Computed values

[r²SCAN ΔSCF on r²SCAN+rVV10 geometries] hydroxylated cubic bixbyite In2O3(111) (3.4 bridging OH/nm²), surface In atom (bonded to 5 O, and to S of the adsorbate; 1.6 Å below the adsorbate-free surface's top heavy atom) beside reacted EtSH (split into C2H5S (on In) and H (on O)), 0.56 nm⁻² coverage (remark: its lab check passed, but had no case like this; its calibration, in a metal, may not carry over; other products may be lower): In 3d5/2 XPS peak position on a binding-energy scale zeroed at the adsorbate-free surface's vacuum level and calibrated with one measured line = 448.64 eV
[ωB97M-V/SMD//B3LYP-D4 with no outer waters] the aqueous conversion of [Sn(C2H4O2)(OH)(H2O)2]⁺ (distorted seesaw, singlet, ligand bound by 1 carboxyl O, protonated at carboxyl O) to [Sn(C2H3O2)(H2O)3]⁺ (square pyramidal, singlet, ligand bound by 2 carboxyl O), balanced by liquid water; ligand, in any protonation state: acetate (remark: not checked against measurements): Gibbs energy change under standard-state conditions at 25 °C = -13.5 kJ mol⁻¹
[transition-state theory with Eckart tunneling on PW6B95-D3(BJ)//ωB97X-D3(BJ)] MoO2Cl2 + AlH3 → MoH(O)2Cl + AlH2Cl (gas-phase ligand exchange) (remark: not checked against measurements; in ωB97M-V at 300 °C it's limited by collisions, so only an upper bound; overstated, as the saddle lies below the reactants): log10(k∞/cm³ molecule⁻¹ s⁻¹) at 100 °C = -9.4, log10(k∞/cm³ molecule⁻¹ s⁻¹) at 200 °C = -9.3, log10(k∞/cm³ molecule⁻¹ s⁻¹) at 300 °C = -9.3, log10(k∞/cm³ molecule⁻¹ s⁻¹) at 400 °C = -9.5
[LC-ωPBE-D3(BJ)/SMD//B3LYP-D4 with no outer waters and a literature proton hydration energy] [Hf(C2H5NO2)(OH)4(H2O)] = [Hf(C2H4NO2)(OH)4]⁻ + H2O + H⁺ in water, ligand, in any protonation state: glycinate (remark: the same calculation in ωB97M-V/SMD missed its lab check; the method's mean absolute error on like measurements is 4.1 log units): negative base-10 logarithm of the acid dissociation constant at 25 °C = 5.2
[ωB97M-V/SMD//B3LYP-D4 with no outer waters] aqueous conversion of [Sn(C2H8N2)(H2O)2]²⁺ (distorted seesaw, singlet, ligand bound by 2 amine N) to [Sn(C2H9N2)(OH)(H2O)2]²⁺ (seesaw, singlet, ligand bound by 1 amine N, protonated at amine N), balanced by liquid water; ligand, in any protonation state: ethylenediamine (remark: not checked against measurements): Gibbs energy change under standard-state conditions at 25 °C = 13.8 kJ mol⁻¹
[LAK with a full core hole on r²SCAN geometries] InGaZnO4 in the amorphous state, O atom (neighbours Ga at 1.99 Å (which has 5 O), In at 2.12 Å (6 O), In at 2.19 Å (6 O), In at 2.19 Å (6 O)), pristine structure from quench run 6, 1 eV line broadening, absolute energy scale set by the measured peak of ZnO (remark: such values missed their lab check; a learned potential made the glass): O K-edge absorption onset at a cross section of 0.25 Mb = 532.31 eV, normalized first moment of the O K-edge XAS spectrum over 528–548 eV = 538.64 eV, O K-edge XAS peak position (1st of 3 peaks) = 534.3 eV, O K-edge NEXAFS peak energy (2nd peak out of 3) = 538.0 eV, O K-edge absorption peak energy (3rd of 3 peaks) = 540.1 eV
[HSE06] alpha-quartz silicon dioxide [P3221, #154], interstitial Fe, spin-polarized, total moment 3 μB at charge state +1 and 4 μB at charge state 0, not the lowest-energy structure but a metastable one at charge state +1: ΔQ (+1/0) = 13.75 amu^½ Å, largest atomic displacement between the +1 and 0 charge states = 1.33 angstrom
[rev-vdW-DF2] β-Si3N4(0001) surface terminated with 6.0 NH2 and 6.0 NH per nm², band of the Mo-N stretch of N bonded to Mo and Si (mixed with the twist of NH2 bonded to two Si; one mode per cell) at the reacting site before the step N-MoCl4* + NH3 → N-MoCl3(NH2)* + HCl (earlier: MoCl5 binds at N-H and loses Cl as HCl; one surface proton had also moved), supercell cross-section 1.5 nm² (remark: not checked against measurements): infrared intensity per cell for polarization perpendicular to the surface = 180 km/mol
[r²SCAN+rVV10 on rescaled rev-vdW-DF2 geometries] Cu_Ir in IrAl(110) (Al/Ir-terminated, site depth 2.3 Å) (remark: the same calculation in rev-vdW-DF2 missed its lab check on pure metals): substitutional formation energy E_form (Cu supplied by solid copper, Ir removed to solid iridium) = 1.26 eV, solute segregation energy (zero at the corresponding site 4.4 Å deep, negative where this site is more stable) = -0.42 eV
[r2SCAN] Cu in hcp Ru at the symmetric tilt grain boundary with boundary plane (10-12) and rotation axis [1-210], Γ = 1/0.69 atoms/nm² (remark: not checked against measurements): surface binding energy of the solute relative to a substitutional site in bulk Ru, negative for binding, at the most stable site on either fracture surface = -1.29 eV
[r²SCAN+rVV10//rev-vdW-DF2] reaction Al(C2H5)(acac)* → Al(C2H5)* + acac* on Al-terminated θ-CuAl2(001), acac: acetylacetonate (remark: this method puts whole depositions too far uphill; the surface itself rearranges): surface reaction energy ΔE, each adsorbate in its own cell = 0.51 eV
[transition-state theory on r²SCAN-D4//PBE0-D3(BJ)] gas-phase reaction AsH2Et → AsH3 + C2H4 (remark: not checked against measurements): log10 of the HPL rate constant k∞ in s⁻¹ at 200 °C = -13.4, log10 of the HPL rate constant k∞ in s⁻¹ at 300 °C = -8.7, log10 of the HPL rate constant k∞ in s⁻¹ at 400 °C = -5.3
[r²SCAN+rVV10] NH adsorbed on hydroxylated α-Al2O3(0001), with 15.3 bridging OH per nm², coverage 0.73 per nm², intact (remark: at best metastable, as a reacted form is lower in r2SCAN+rVV10): net Bader charge of the adsorbate = -0.37 e, vacuum level shift upon adsorption = 0.51 eV, absolute net spin population of the adsorbate from Hirshfeld analysis = 0.00 μB
[ωB97M-V//ωB97X-D3(BJ)] gas-phase dissociation GaMe2(NEtMe)⁻ → GaMe(NEtMe) + CH3⁻ (remark: not checked against measurements; the ion is at best metastable): 0 K dissociation energy = 3.02 eV
[r²SCAN+rVV10] SiBCN glass (H atomic fraction 8%, model stoichiometry Si28B24N54C8H10), one NH3 molecule, saddle point at a single cell's diffusion bottleneck, whose center is 1.35 Å from the closest atom of the guest-free glass, closest contact d(N–H) = 1.63 Å (remark: the glass is a bond-switching model; for the intact gas, which may also react with the glass; the gas only turns or shifts at the saddle; the barrier is only a lower bound for its path; a lower path may be missing): harmonic vibrational frequency of the guest's highest mode with the glass atoms frozen = 3590 cm-1, harmonic vibrational frequency of the guest's 2nd highest mode with the glass atoms frozen = 3550 cm-1, 3rd highest guest harmonic frequency in the frozen-host approximation = 3380 cm-1, 4th largest harmonic wavenumber of the guest species with the host immobilized = 1640 cm-1, 5th largest harmonic wavenumber of the guest species with the host immobilized = 1600 cm-1, 6th largest harmonic wavenumber of the guest species with the host immobilized = 1030 cm-1
[CCSD(T)//ωB97X-D3(BJ)] the gas-phase dissociative electron attachment e⁻ + SnF2 → SnF⁻ + F (remark: not checked against measurements): reaction threshold energy from thermochemistry at 0 K = 4.15 eV
[transition-state theory on r²SCAN+rVV10] bare Cu(111) slab, (cyclopentadienyl)tris(dimethylamido)hafnium adsorbed on a full inhibitor layer of pyridine (bound by pyridine → C5H4N* + ½ H2; 4.7 per nm²), 1.48 nm² supercell, gas pressure 10 Pa (remark: not checked against measurements; with estimated vibrations): log10(equilibrium coverage) of the molecularly adsorbed species at 250 °C, as a fraction of sites and with reactions neglected = -9.9
[HISS] 4H-silicon carbide [P63mc, #186], Be at the Si position, at the h site of Si, total magnetic moment 2 μ_B for q = 0 and 1 μ_B for q = -1 (remark: the spin is unsure; such values missed their lab check): effective mode energy in charge state 0, one-dimensional 0/-1 configuration coordinate = 52 meV, structural relaxation energy of the q = -1 state from the atomic positions of the q = 0 state = 0.78 eV, SHR in charge state -1, from the geometry of charge state 0 = 9.4, effective mode energy in charge state -1, one-dimensional 0/-1 configuration coordinate = 79 meV
[r2SCAN] Cu at the Rh/β-Si3N4 coincidence phase boundary, (111) plane of Rh against (0001) plane of β-Si3N4, areal solute density 1/1.56 nm⁻², commensurate 25:3 surface cells, θ = 30°, ε(Si3N4) = 2%, 2% (remark: this method missed its lab check; an idealized interface, with no sites tried inside the Si3N4; the host has moments that may be an artifact; may not be fully relaxed): change in Griffith work of interfacial separation per solute atom (Rice-Wang, negative if embrittling), solute on the rhodium fracture surface = 0.18 eV, Δ(2γ_int), solute on the Rh fracture surface = 0.02 J m⁻²
[RPBE + defect scattering theory] cubic rhodium metal (Rh) [Fm-3m, #225], substitutional S: residual resistivity increase per at.% of defects, dilute limit = 4.25 μΩ cm per at.%
[HSE06+rVV10 on r²SCAN+rVV10 geometries] Cr on free-standing pristine graphene under +4% biaxial strain (tensile) (remark: the same calculation in r2SCAN+rVV10 missed its lab check): binding energy at the most stable site, relative to the free atom (positive = bound) = 0.43 eV, ETS (through-sheet penetration, free atom = 0) = 6.05 eV
[HSE06] extra O atom at an interstitial site near the amorphous HfO2/amorphous InGaZn4O7 interface, distance to interface 1 = 1.9 Å, in a-HfO2, local coordination 2 Hf + 1 O at q = +2, 4 Hf at q = -2 (remark: one site in one model; the glass itself may hold the carrier; this method missed its lab check; includes rebonding): ΔQ (0/-2) = 19.3 amu^½ Å
[rev-vdW-DF2] surface-bound SiCl3F on PtSi (011) in the b < a < c axis setting, Si-terminated (remark: this method missed its lab check on binding energies): Gibbs adsorption energy within the harmonic approximation at 200 °C and 10 Pa = 0.83 eV, Gibbs adsorption energy within the harmonic approximation at 300 °C and 10 Pa = 1.07 eV, Gibbs adsorption energy within the harmonic approximation at 400 °C and 10 Pa = 1.30 eV
[r²SCAN molecular dynamics] Si(100)-(2×1), with one Cl on each dimer atom, then modified (Cl replaced by F: 5.1 per nm²), recoil ejection of F from the surface, kick along the outward normal to the F atom, which has 1 F-Si bond to the surface and lies 0.42 Å below the highest atom, 1.18 nm² cell at 0 K, one trajectory after a recoil of 6.879 eV: normal kinetic energy of the F atom at 6.75 fs = 5.19 eV, normal kinetic energy of the F atom at 14.92 fs = 3.23 eV, normal kinetic energy of the F atom at 25.41 fs = 1.86 eV, normal kinetic energy of the F atom at 36.51 fs = 1.20 eV, normal kinetic energy of the F atom at 52.93 fs = 0.80 eV